1. Br5 I1 Sr3 (Cmmm): r2SCAN+rVV10 occupation n_5p per I atom 5.8, VBM-referenced center of mass of the occupied I 5p partial DOS -0.66 eV, occupation n_4p per Br atom 5.8, VBM-referenced center of mass of the occupied Br 4p partial DOS -1.51 eV
2. Cl12 Ir1 Rb4 Sb1 (P4/mmm): r2SCAN+rVV10 occupation n_5p per Sb atom 2.2, occupation n_3p per Cl atom 5.5, occupied Cl 3p band center relative to the Fermi level -3.25 eV
3. Y2Pt6ZnB (yttrium platinum zinc boride) (R-3m): r2SCAN occupation n_4d per Y atom 1.9, occupied Y 4d band center relative to the Fermi level -3.06 eV, occupation n_5d per Pt atom 9.0, occupied Pt 5d band center relative to the Fermi level -3.39 eV, occupation n_3d per Zn atom 9.9, occupied Zn 3d band center relative to the Fermi level -7.35 eV
4. Zr-Ir-Ga compound Zr4IrGa (P4/mcc): r2SCAN occupation n_4p per Ga atom 2.5, occupied Ga 4p band center relative to the Fermi level -2.12 eV
5. ScTi2Pd9 (P4/mmm): r2SCAN occupation n_3d per Sc atom 1.7, occupied Sc 3d band center relative to the Fermi level -2.67 eV, occupation n_3d per Ti atom 2.6, occupied Ti 3d band center relative to the Fermi level -2.56 eV, occupation n_4d per Pd atom 9.3, occupied Pd 4d band center relative to the Fermi level -3.09 eV
6. Tm-Ni-Sn compound Tm2Ni2Sn (P4/mbm): r2SCAN occupation n_5d per Tm atom 2.3, occupied Tm 5d band center relative to the Fermi level -2.47 eV, occupation n_3d per Ni atom 8.9, occupied Ni 3d band center relative to the Fermi level -1.82 eV, occupation n_5s per Sn atom 1.3, occupied Sn 5s band center relative to the Fermi level -7.95 eV
7. Al1 F6 H6 K1 O2 (Pa-3): r2SCAN occupation n_3p per K atom 6.0, VBM-referenced center of mass of the occupied K 3p partial DOS -8.90 eV, occupation n_3p per Al atom 0.5, VBM-referenced center of mass of the occupied Al 3p partial DOS -2.55 eV, occupation n_2p per O atom 5.0, VBM-referenced center of mass of the occupied O 2p partial DOS -3.86 eV
8. AgHfSi2O7 (C2): r2SCAN occupation n_2p per O atom 5.1, VBM-referenced center of mass of the occupied O 2p partial DOS -2.87 eV
9. Ta-V-Mn compound TaVMn2 (P4/mmm): r2SCAN occupation n_5d per Ta atom 4.1, occupied Ta 5d band center relative to the Fermi level -2.99 eV, occupation n_3d per V atom 3.9, occupied V 3d band center relative to the Fermi level -2.32 eV, occupation n_3d per Mn atom 6.0, occupied Mn 3d band center relative to the Fermi level -2.01 eV
10. TcP4 (Pbca): r2SCAN occupation n_4d per Tc atom 6.3, VBM-referenced center of mass of the occupied Tc 4d partial DOS -2.36 eV, occupation n_3p per P atom 3.4, VBM-referenced center of mass of the occupied P 3p partial DOS -4.80 eV
11. Sr-Ni-Pt-Sn compound Sr2NiPt3Sn4 (P-4m2): r2SCAN occupation n_3d per Ni atom 9.0, occupied Ni 3d band center relative to the Fermi level -1.49 eV, occupation n_5d per Pt atom 9.2, occupied Pt 5d band center relative to the Fermi level -3.52 eV, occupation n_5s per Sn atom 1.5, occupied Sn 5s band center relative to the Fermi level -7.75 eV
12. La-Ni-Pd-Al compound LaNiPdAl5 (Imm2): r2SCAN occupation n_5d per La atom 2.2, occupied La 5d band center relative to the Fermi level -2.38 eV, occupation n_4f per La atom 0.2, occupied La 4f band center relative to the Fermi level -1.58 eV, occupation n_3d per Ni atom 8.9, occupied Ni 3d band center relative to the Fermi level -2.41 eV
13. Nb4 Sb2 Si1 (I4/mcm): r2SCAN occupation n_4d per Nb atom 4.4, occupied Nb 4d band center relative to the Fermi level -2.62 eV, occupation n_3p per Si atom 2.7, occupied Si 3p band center relative to the Fermi level -4.55 eV, occupation n_5s per Sb atom 1.5, occupied Sb 5s band center relative to the Fermi level -10.26 eV
14. Ba4 S1 Te3 (Pmmm): r2SCAN+rVV10 occupation n_3p per S atom 5.5, VBM-referenced center of mass of the occupied S 3p partial DOS -1.26 eV
15. La-Cu-Al compound La3Cu2Al4 (C2/m): r2SCAN occupation n_5d per La atom 2.3, occupied La 5d band center relative to the Fermi level -1.90 eV, occupation n_4f per La atom 0.1, occupied La 4f band center relative to the Fermi level -1.34 eV, occupation n_3d per Cu atom 9.7, occupied Cu 3d band center relative to the Fermi level -3.25 eV
16. Rb3AcO3 (rubidium actinium oxide) (Imma): r2SCAN+rVV10 occupation n_4p per Rb atom 5.9, VBM-referenced center of mass of the occupied Rb 4p partial DOS -10.96 eV, occupation n_6d per Ac atom 1.3, VBM-referenced center of mass of the occupied Ac 6d partial DOS -1.53 eV, occupation n_5f per Ac atom 0.5, VBM-referenced center of mass of the occupied Ac 5f partial DOS -1.23 eV
17. As1 Ca1 Cl6 K1 (P312): r2SCAN+rVV10 occupation n_3p per K atom 6.0, VBM-referenced center of mass of the occupied K 3p partial DOS -11.67 eV, occupation n_4s per As atom 2.0, VBM-referenced center of mass of the occupied As 4s partial DOS -8.83 eV, occupation n_4p per As atom 2.2, occupation n_3p per Cl atom 5.5
18. Sc2ZrRh5Si2 (scandium zirconium rhodium silicide) (P4/mbm): r2SCAN occupation n_3p per Si atom 2.8, occupied Si 3p band center relative to the Fermi level -4.68 eV
19. V-Ir-Sn compound V12IrSn3 (Pmmm): r2SCAN occupation n_3d per V atom 4.0, occupied V 3d band center relative to the Fermi level -1.56 eV, occupation n_5d per Ir atom 7.8, occupied Ir 5d band center relative to the Fermi level -3.79 eV, occupation n_5s per Sn atom 1.3, occupied Sn 5s band center relative to the Fermi level -8.67 eV
20. NaLaEuH6 (sodium lanthanum europium hydride) (P3): r2SCAN occupation n_5d per La atom 1.9, VBM-referenced center of mass of the occupied La 5d partial DOS -4.04 eV, occupation n_4f per La atom 0.2, VBM-referenced center of mass of the occupied La 4f partial DOS -3.63 eV, occupation n_5d per Eu atom 1.5, VBM-referenced center of mass of the occupied Eu 5d partial DOS -3.88 eV
21. RbK3Cu2P2 (rubidium potassium copper phosphide) (Pm): r2SCAN+rVV10 occupation n_4p per Rb atom 6.0, VBM-referenced center of mass of the occupied Rb 4p partial DOS -12.16 eV, occupation n_3p per K atom 6.0, VBM-referenced center of mass of the occupied K 3p partial DOS -14.94 eV, occupation n_3d per Cu atom 9.8, VBM-referenced center of mass of the occupied Cu 3d partial DOS -2.15 eV
22. Cd1 Na2 O4 Si1 (I-4): r2SCAN occupation n_4d per Cd atom 9.9, VBM-referenced center of mass of the occupied Cd 4d partial DOS -6.28 eV, occupation n_3p per Si atom 0.9, VBM-referenced center of mass of the occupied Si 3p partial DOS -3.28 eV, occupation n_2p per O atom 5.3, VBM-referenced center of mass of the occupied O 2p partial DOS -1.90 eV
23. Ca-Cu-Ag compound CaCu4Ag (F-43m): r2SCAN occupation n_3d per Cu atom 9.8, occupied Cu 3d band center relative to the Fermi level -3.07 eV, occupation n_4d per Ag atom 9.9, occupied Ag 4d band center relative to the Fermi level -5.08 eV
24. Y-Zr-Ga compound YZr2Ga6 (P6/mmm): r2SCAN occupation n_4d per Y atom 2.2, occupied Y 4d band center relative to the Fermi level -2.42 eV, occupation n_4d per Zr atom 3.0, occupied Zr 4d band center relative to the Fermi level -1.90 eV, occupation n_4s per Ga atom 0.9, occupied Ga 4s band center relative to the Fermi level -7.77 eV